First-principles data

| Compound | System | Theory | Remark | Energy of the substitutional N above the most stable state of N there [eV] |
|---|---|---|---|---|
| interphase-boundary diffusion of N along coincidence-matched Cu(111)/O-terminated α-quartz SiO2(0001) | 4:1 coincidence cell, rotation angle 0°, SiO2 strained by 2.8% and 2.8% | GGA-PBEsol | the same calculation in r2SCAN missed its lab check; an idealized interface | 0.00 |
| N diffusion along the coincidence interface of Ir(111) with O-terminated α-quartz SiO2(0001) | matched at 13:4 surface cells, rotated by 13.9°, SiO2 strained by -0.4% and -0.4% | r²SCAN | this method missed its lab check; an idealized interface | 1.19 |